{"compound": "Mn4SnO8", "space_group": "C2/m", "system": "substitutional S on the O site (site 2 of 3), 1 in every 16 substituted", "method": "PBEsol+DMFT", "remark": "not the ground state", "maximum long-time d-shell magnetic moment in the paramagnetic phase [μB]": 3.949, "maximum equal-time d-shell moment [μB]": 4.040}
{"compound": "zircon-type TmVO4", "method": "HSE06", "maximum atom-resolved spin moment [μB]": 1.985}
{"compound": "CoNiCu", "space_group": "P4/nmm", "method": "r²SCAN+SOC", "density of states N(E) averaged over approximately E_F ± 0.2 eV [states/eV per atom]": 0.673, "maximum atom-resolved spin moment [μB]": 1.897, "largest orbital moment magnitude on any atom [μB]": 0.069}
{"compound": "K2RhF6", "space_group": "P-3m1", "method": "HSE06", "net magnetization [μB per atom]": 0.11}
{"compound": "TaFe2Al", "space_group": "P4/mmm", "system": "substitutional Zn on the Al site, 1 in every 8 substituted", "method": "MACE-MPA-0 (machine-learned potential)", "substitution energy E_sub [eV]": 1.05}
{"compound": "FeTi2Si2(100) slab", "space_group": "P4/mbm", "system": "9.0 Å thick film", "method": "MACE-MPA-0 (machine-learned potential)", "γ_surf [J m⁻²]": 2.50}
{"compound": "L21 CeCu2In", "system": "substitutional Ag on the Cu site, 1 in every 16 substituted", "method": "PBEsol", "density of states N(E) averaged over approximately E_F ± 0.4 eV [states/eV per atom]": 2.103}
{"compound": "Mg4PdAl(100) slab", "space_group": "I422", "system": "16.8 Å thick film", "method": "HSE06", "remark": "doubtful: it includes the strain energy of another functional's geometry", "γ_surf [J m⁻²]": 0.94}
{"compound": "ordered In0.75Al0.25As0.5Sb0.5", "space_group": "Fmm2", "system": "neutral In-site vacancy (site 2 of 2), 32-site supercell, all Δμ = 0 relative to the elemental phases", "method": "r²SCAN+D3(BJ)", "E_f [eV]": 3.00}
{"compound": "V3C(010) slab", "space_group": "Pnma", "system": "9.8 Å thick film", "method": "r2SCAN", "mean nearest-neighbour distance [Å]": 2.053, "film thickness measured between the outermost atomic centers [Å]": 8.742, "minimum nearest-neighbour distance [Å]": 1.975}
{"compound": "NbPt3Al2(101) slab", "space_group": "P4/mmm", "system": "13.7 Å thick film", "method": "OFR2", "calculated band gap E_g [eV]": 0.00}
{"compound": "Au4In3Sn3", "space_group": "P3m1", "system": "substitutional Pt on the Au site (site 4 of 4), 25% Pt doping", "method": "rev-vdW-DF2", "density of states N(E) averaged over approximately E_F ± 0.4 eV [states/eV per atom]": 0.361}